DFT results

bcc Mo(100) roughened by a compact island of about half a monolayer of its own atoms, 159 Å² surface cell by r2SCAN (remark: not checked against measurements; the bare face reconstructs in this cell) => k∥-conserving fraction of electron reflection 0.38, interband reflection probability of electrons 0.43